Calculations on GeSe2 (Fdd2) with r2SCAN and r2SCAN+rVV10 (remark: signs depend on the cell's orientation) yield a r51 (electronic contribution) of 4.89 pm/V, a r13 (electronic contribution) of 4.23 pm/V, a r33 (electronic contribution) of 1.78 pm/V, a r23 (electronic contribution) of -1.50 pm/V and a r42 (electronic contribution) of -1.75 pm/V.
With r²SCAN, we obtain for hexagonal YScO3 (P6_3cm, #185) (remark: signs depend on the cell's orientation) a r33 (electronic contribution) of -0.20 pm/V, a r13 (electronic contribution) of 0.10 pm/V and a r51 (electronic contribution) of 0.09 pm/V.
With r²SCAN, we obtain for monoclinic CaSbF5 (Cc, #9) (remark: signs depend on the cell's orientation) a r42 (electronic contribution) of 0.34 pm/V, a r33 (electronic contribution) of 0.38 pm/V, a r62 (electronic contribution) of -0.01 pm/V, a r53 (electronic contribution) of -0.37 pm/V, a r23 (electronic contribution) of 0.33 pm/V and a r11 (electronic contribution) of 0.50 pm/V.
Calculations on orthorhombic Rb2S5 (P2_12_12_1, #19) with r2SCAN and r2SCAN+rVV10 (remark: signs depend on the cell's orientation) yield a r41 (electronic contribution) of 0.59 pm/V, a r52 (electronic contribution) of 0.51 pm/V and a r63 (electronic contribution) of 0.53 pm/V.
With r²SCAN, we obtain for Mg3CrN4 (Pmn21) (remark: signs depend on the cell's orientation) a r23 (electronic contribution) of -1.05 pm/V, a r33 (electronic contribution) of 1.70 pm/V, a r42 (electronic contribution) of -1.00 pm/V, a r13 (electronic contribution) of -0.34 pm/V and a r51 (electronic contribution) of -0.35 pm/V.
With r²SCAN, we obtain for hexagonal Er3CuSiS7 (P6_3, #173) (remark: signs depend on the cell's orientation) a r33 (electronic contribution) of -0.62 pm/V, a r13 (electronic contribution) of -0.03 pm/V, a r51 (electronic contribution) of -0.04 pm/V and a r41 (electronic contribution) of 0.00 pm/V.
Calculations on tetragonal La2ZnTi3O10 (I-4m2, #119) with r²SCAN (remark: signs depend on the cell's orientation) yield a r13 (electronic contribution) of -0.05 pm/V and a r51 (electronic contribution) of -0.06 pm/V.
Calculations on rhombohedral Ag3MoO3F3 (R3, #146) with r²SCAN (remark: signs depend on the cell's orientation) yield a r33 (electronic contribution) of 2.46 pm/V, a r22 (electronic contribution) of 0.71 pm/V, a r13 (electronic contribution) of -0.90 pm/V, a r51 (electronic contribution) of -1.16 pm/V, a r41 (electronic contribution) of 0.00 pm/V and a r11 (electronic contribution) of -0.53 pm/V.
Calculations on orthorhombic La2CuAlS5 (Cmc2_1, #36) with r²SCAN (remark: signs depend on the cell's orientation) yield a r33 (electronic contribution) of -0.10 pm/V, a r23 (electronic contribution) of -0.39 pm/V, a r13 (electronic contribution) of -0.53 pm/V, a r42 (electronic contribution) of -0.39 pm/V and a r51 (electronic contribution) of -0.54 pm/V.
Calculations on hexagonal YGaO3 (P63cm) with r²SCAN (remark: signs depend on the cell's orientation) yield a r33 (electronic contribution) of -0.20 pm/V, a r51 (electronic contribution) of 0.12 pm/V and a r13 (electronic contribution) of 0.12 pm/V.
Calculations on tetragonal MnAlSi (I4mm, #107) with r²SCAN (remark: signs depend on the cell's orientation) yield a r33 (electronic contribution) of -0.81 pm/V, a r51 (electronic contribution) of 0.08 pm/V and a r13 (electronic contribution) of 0.08 pm/V.
With r²SCAN, we obtain for monoclinic Ca4HoO(BO3)3 (Cm, #8) (remark: signs depend on the cell's orientation) a r62 (electronic contribution) of -0.76 pm/V, a r33 (electronic contribution) of 0.28 pm/V, a r21 (electronic contribution) of -0.77 pm/V, a r42 (electronic contribution) of -0.49 pm/V, a r31 (electronic contribution) of 0.39 pm/V and a r11 (electronic contribution) of 0.28 pm/V.